First-principles data

Q: What does GFN1-xTB (tight binding) give for a 2D slab of Mo1 S4 W1?
A: The computed VBM–CBM gap is 1.7 eV.

Q: What does PBE0@PBE give for Si3Ge5 (space group P-43m) (+1% biaxial strain in the (001) plane, other dimensions held)?
A: The computed VBM–CBM gap is 1.3 eV.

Task: estimate the DFT-HSE06 result for Cs2 Ge1 I6 (space group Fm-3m) (-3.6% strain along [110], no Poisson relaxation) (remark: doubtful: the step to a band edge, which was taken from another method's bands, may not hold here).
Answer: computed VBM–CBM gap 0.0 eV

Q: What does DFT-HSE06 give for Sb4 Se1 Te5 (space group R-3m) (remark: doubtful: the step to a band edge, which was taken from another method's bands, may not hold here)?
A: The computed VBM–CBM gap is 0.0 eV.